At the r2SCAN level, Nb$_{3}$Cr$_{3}$BP$_{2}$ (P$\bar{6}$2m) shows a ρ$_{calc}$ of 7.41 g/cc, an energy relative to the most stable decomposition products of 57 meV/atom, an E$_{coh}$ of 5.39 eV per atom and a DOS at the Fermi level of 0.22 per eV per atom.